First-principles data

compound; symmetry; method; result
AcZrAsO2; Cmcm; r2SCAN; "abs(CQ) for O 1.15 MHz; highest NQR transition frequency for O 0.340 MHz"
In₃Cu₂Sr₂; C2/m; r2SCAN; "abs(CQ) for Cu 11.7 MHz; highest NQR transition frequency for Cu 6.01 MHz"
PdNi₅SbTe₂; I4mm; r2SCAN; "abs(CQ) for Sb 49.2 MHz; highest NQR transition frequency for Sb 14.8 MHz"
CaGeB₂O₆; C2/c; r2SCAN; "abs(CQ) for Ge 15.2 MHz; highest NQR transition frequency for Ge 2.53 MHz; boron electric field gradient (Vzz) 2.70 ×10²¹ V/m²; boron electric field gradient (EFG) asymmetry parameter 0.05; abs(CQ) for B 2.65 MHz; highest NQR transition frequency for B 1.33 MHz"
C₉H₈OS; P2₁2₁2₁; r2SCAN+rVV10; "abs(CQ) for S 31.8 MHz; highest NQR transition frequency for S 16.1 MHz"
InPd₁₄Mn; P4/mmm; r2SCAN; "abs(CQ) for In 12.1 MHz; highest NQR transition frequency for In 2.01 MHz"
ZrLiCsCl₆; P-31c; r2SCAN+rVV10; "abs(CQ) for Li 0.0061 MHz; highest NQR transition frequency for Li 0.0031 MHz; zirconium electric field gradient (Vzz) -0.55 ×10²¹ V/m²; zirconium electric field gradient (EFG) asymmetry parameter 0.00; abs(CQ) for Zr 2.34 MHz; highest NQR transition frequency for Zr 0.701 MHz"
Rb₅As₂Br₂; Cmce; r2SCAN+rVV10; "abs(CQ) for Br 11.0 MHz; highest NQR transition frequency for Br 5.62 MHz"
ordered Zr₀.₅Ti₀.₅Si₂; Amm2; r2SCAN; "abs(CQ) for Ti 5.54 MHz; highest NQR transition frequency for Ti 1.16 MHz"
FeLaSrO₄; I4mm; r2SCAN+U; "abs(CQ) for La 64.1 MHz; highest NQR transition frequency for La 13.7 MHz; iron electric field gradient (Vzz) 5.74 ×10²¹ V/m²; iron electric field gradient (EFG) asymmetry parameter 0.00"
LaBN; Cmcm; r2SCAN; "abs(CQ) for B 1.43 MHz; highest NQR transition frequency for B 0.720 MHz; nitrogen electric field gradient (Vzz) 1.13 ×10²¹ V/m²; nitrogen electric field gradient (EFG) asymmetry parameter 0.63; abs(CQ) for N 0.559 MHz; highest NQR transition frequency for N 0.508 MHz"
AlZr₆Sb₂; P-62m; r2SCAN; "abs(CQ) for Sb 51.3 MHz; highest NQR transition frequency for Sb 15.4 MHz"
W₄ThNa₄O₁₆; I4₁/a; r2SCAN; "abs(CQ) for Th 1503 MHz; highest NQR transition frequency for Th 451 MHz; tungsten electric field gradient (Vzz) 7.94 ×10²¹ V/m²; tungsten electric field gradient (EFG) asymmetry parameter 0.74"
Hf2Ni2Bi; P4/mbm; r2SCAN; "abs(CQ) for Ni 14.8 MHz; highest NQR transition frequency for Ni 7.58 MHz; bismuth electric field gradient (Vzz) -19.0 ×10²¹ V/m²; bismuth electric field gradient (EFG) asymmetry parameter 0.00; abs(CQ) for Bi 194 MHz; highest NQR transition frequency for Bi 32.3 MHz"
Au2AlBi; R-3m; r2SCAN; "abs(CQ) for Bi 285 MHz; highest NQR transition frequency for Bi 47.5 MHz"
CsK₂YbP₂O₈; P-3m1; r2SCAN; "abs(CQ) for K 0.059 MHz; highest NQR transition frequency for K 0.030 MHz; phosphorus electric field gradient (Vzz) -2.62 ×10²¹ V/m²; phosphorus electric field gradient (EFG) asymmetry parameter 0.00"